Computed values

With DD-PBE0 on HSE06 geometries, we obtain for Ru substituting for Al in α-Al2O3 in R-3c, rhombohedral (charge +2, spin 3/2, about C3 symmetry, nucleus: Al with 6 O at 1.80 to 2.06 Å, 2.88 Å from the atom with the most spin, mean of 3 alike) an aluminum-27 nuclear quadrupole coupling eQV_zz/h of -3.55 MHz and a spin density integrated over the atom's Voronoi cell of 0.003 electrons.